Computed values

Formula & System & Theory & Remark & Binding energy (positive if bound) relative to a free H atom (Fermi level at the VBM of amorphous In3GaZn2O8) [eV] & Binding energy (positive if bound) relative to a free H atom (Fermi level at mid-gap of amorphous In3GaZn2O8) [eV] & Binding energy (positive if bound) relative to a free H atom (Fermi level at the CBM of amorphous In3GaZn2O8) [eV] \\
\hline
C_O with added H near the a-HfO2/a-In3GaZn2O8 interface & 0.5 Å into the amorphous In3GaZn2O8 from interface 1 & r2SCAN meta-GGA & one site in one model; the defect moves or rebonds away from this site; the passivant doesn't stay bonded at the defect; not checked against measurements & 3.63 & 3.04 & 2.45 \\